Computed values

rosiaite-type PbSb$_2$O$_6$ by HSE06 -> calculated min. direct gap 3.71 eV
chalcopyrite CuAlSe$_2$ by PBE -> calculated min. direct gap 0.84 eV [observed: band gap = 2.6 eV]
antiperovskite Mg$_3$AsN (Pm$\bar{3}$m) by HSE06 -> calculated min. direct gap 2.31 eV
rhombohedral Ca$_2$NBr (R$\bar{3}$m) by HSE06 -> calculated min. direct gap 3.52 eV
K2Mn2O3 (P21/c) by r2SCAN -> calculated min. direct gap 1.51 eV
hexagonal NaCaAlF$_6$ (P$\bar{6}$c2) by HSE06 -> calculated min. direct gap 9.28 eV
trigonal KInBr$_3$ (P$\bar{3}$) by HSE06 -> calculated min. direct gap 3.38 eV
vacancy-ordered double perovskite Cs$_2$TeI$_6$ by HSE06 -> calculated min. direct gap 2.13 eV
cubic CaAl$_2$O$_4$ (Fd$\bar{3}$m) by r2SCANh -> calculated min. direct gap 6.21 eV, density 3.51 g/cm3, energy above the convex hull of competing phases 153 meV per atom [observed: CaAl2O4 (P21/c): density = 2.98 g/cm³]
rhombohedral Au$_3$Mo$_3$Se$_7$I$_7$ (R3) by HSE06 -> calculated min. direct gap 2.78 eV
CsRbI2 (P4/mmm) by HSE06 -> calculated min. direct gap 4.93 eV
hexagonal CsRb$_2$P (P6$_3$mc) by HSE06 -> calculated min. direct gap 0.80 eV